Simulation summary

r2SCAN run on SrCu6F8 (R-3, No. 148), +1.5% (0001) biaxial strain finished: average electron effective mass = 1.06 m_0
r2SCAN+D3(BJ) run on stannane (I-43m, No. 217) (remark: doubtful: two programs disagree under rev-vdW-DF2) finished: average electron effective mass = 0.90 m_0